Calculated properties

[LAK] Na2InGaH4 (space group Amm2, #38): computed lowest direct band-gap energy E_dir = 1.225 eV